crystal; theory; shortest interatomic distance to Si at the equilibrium adsorption site (lowest in energy) [angstrom]; vertical distance above the outermost atom of the clean surface, at the minimum-energy site [angstrom]; Bader charge at the lowest-energy site [e]; absolute Hirshfeld spin moment of the adatom at its most stable site [Bohr magnetons]
adsorbed F monomer on the p(2×2) buckled-dimer phase of clean Si(100); r2SCAN+rVV10; 1.61; 1.20; -0.88; 0.00